Calculated properties

the (001) Pr2MoC2 surface (P42/mnm) was studied in r²SCAN, where its r²SCAN adsorption energy of H equals -0.92 eV, its OH adsorption energy (r2SCAN) equals -2.428 eV and its r²SCAN adsorption energy difference ΔE_H − ΔE_OH equals 1.51 eV.